Q: What does PBE0-D3(BJ)/SMD//B3LYP-D4 give for the aqueous reaction NbO(OH)₂-NHNbO(OH)₂ + F⁻ (Nb–N cleavage, cluster model of an oxidized Nb nitride surface) (with 3 extra explicit water molecules and 1 M etchant, route where the new group first attaches to the metal) (remark: this method missed its lab check; the vibrations don't confirm a saddle; includes the metal's uptake of water; the metal may hold too few waters; forms with a further bridge, which can be much lower, were left out)?
A: The Gibbs energy of the second transition state relative to the separated reactants (Nb-N breaks, 25 °C) is -34.1 kJ/mol.